DFT results

compound; symmetry; theory; shear elastic modulus [GPa]; modulus of elasticity [GPa]
orthorhombic CuBS2; Pna21; DFT (r2SCAN); 71; 178
triclinic RuCo5La4; P-1; DFT (r2SCAN); 14; 39